{"formula": "Cd4I5Br3", "sg": "Pm, no. 6", "xc": "HSE06+D3", "mean bond length at the Br site for 3-fold coordination [Å]": 2.838, "mean bond length at the I site for 3-fold coordination [Å]": 2.976}